Calculated properties

Compound	Symmetry	System	Method	Remark	Result	experiment
lanthanum nickel silicide LaNiSi	I4₁md	-	LDA	-	density of states within about 0.2 eV of the Fermi level 0.748 states/eV per atom	-
In₆GeS	P6̄m2	pressure: 2 GPa	PBEsol	-	density of states within about 0.2 eV of the Fermi level 0.382 states/eV per atom	-
Hf₂Ca₂SiCl₅	Immm	lattice fixed to that of Sr₂Hf₂SiCl₅	vdW-DF2	doubtful	density of states within about 0.2 eV of the Fermi level 0.337 states/eV per atom	-
vulcanite CuTe	Pmmn	-	MS2	-	density of states within about 0.2 eV of the Fermi level 0.332 states/eV per atom; mean Fermi velocity 7.588 10⁵ m/s	-
MnCoS	F-43m	at 6 GPa	WC	-	density of states within about 0.2 eV of the Fermi level 0.574 states/eV per atom; mean Fermi velocity 2.657 10⁵ m/s; spin polarisation near the Fermi level 99.73 %; largest spin moment on one atom 3.157 μB	-
NbN	P63/mmc	on the lattice of ZrN	r2SCAN	-	density of states within about 0.2 eV of the Fermi level 0.287 states/eV per atom	-
AlB2-type HfB₂	P6/mmm	-	PW91	-	density of states within about 0.2 eV of the Fermi level 0.097 states/eV per atom	-
antiperovskite GaMn₃C	-	-	PW91	-	density of states within about 0.2 eV of the Fermi level 0.706 states/eV per atom; spin polarisation near the Fermi level -39.65 %; largest spin moment on one atom 1.269 μB	ordered moment 1.8 μB (cubic, for Mn, 4.2 K)
SnSiGe₂	R3m	-	revPBE+SOC	doubtful	density of states within about 0.2 eV of the Fermi level 0.055 states/eV per atom	-
TaNb3	Fm-3m	+2% biaxial strain in the (001) plane	PBEsol	-	density of states within about 0.2 eV of the Fermi level 1.469 states/eV per atom; mean Fermi velocity 5.163 10⁵ m/s; energy relative to the unstrained cell 10.61 meV/atom; mean in-plane stress, positive in tension 4.939 GPa	-
NiFeBP	Pm	pressure: 8 GPa	LDA	-	density of states within about 0.2 eV of the Fermi level 0.544 states/eV per atom	-
KGaHg₂ intermetallic	F4̄3m	lattice fixed to that of KIn₂Ga	SCAN	-	density of states within about 0.2 eV of the Fermi level 0.441 states/eV per atom; mean Fermi velocity 8.442 10⁵ m/s	-